tetragonal ordered Ga0.75Al0.25P (P-4m2)
functional: r²SCAN
a-axis lattice constant: 3.861 angstrom
lattice constant c: 10.90 angstrom
ρ_calc: 3.681 g/cc
average nearest-neighbour interatomic distance: 2.362 angstrom
shortest P–neighbor distance in the first coordination shell: 2.361 angstrom
distance from P to its farthest first-shell neighbor: 2.365 angstrom

monoclinic Ga3BNAs3 (Cm)
functional: r²SCAN
a-axis lattice constant: 12.04 angstrom
length of lattice vector b: 3.685 angstrom
lattice constant c: 6.426 angstrom
ρ_calc: 5.414 g/cc
average nearest-neighbour interatomic distance: 2.041 angstrom
conventional unit-cell parameter β: 99.30 °

InAlSe3 (C2/m)
functional: r2SCAN+D3(BJ)
a-axis lattice constant: 13.26 angstrom
length of lattice vector b: 3.853 angstrom
lattice constant c: 10.43 angstrom
ρ_calc: 4.737 g/cc
average nearest-neighbour interatomic distance: 2.445 angstrom
conventional unit-cell parameter β: 94.64 °

Pb4CdSTe4 (R3m)
functional: PBEsol
a-axis lattice constant: 4.420 angstrom
lattice constant c: 53.86 angstrom
ρ_calc: 8.109 g/cc
average nearest-neighbour interatomic distance: 3.078 angstrom